intermetallic TiRh$_{7}$ (Fm-3m, No. 225) (-2% biaxial strain parallel to (110)) was studied in DFT (r2SCAN), where its volume equals 13.4 A^3/atom.